DFT results

- 4H-SiC(0001):H (1 H per top Si), etch step (*C)2Si(OH)2 + H2O(g) + H2O(g) → (*C)Si(OH)3 + *CH + H2O(g) (H2O breaking the Si-C back bond, with a second H2O as the proton's relay; once the site has reacted with 1 H2O), supercell cross-section 0.98 nm²: RPBE//r²SCAN+rVV10 (remark: r2SCAN+rVV10 missed its lab check on barriers; a higher saddle may lie on the way; on the hexagonally stacked one of this polytype's two terraces) Ea (from the adsorbed state) 3.19 eV, TS energy relative to isolated reactants 2.76 eV, backward activation energy Ea,b (adsorbed products as reference) 2.98 eV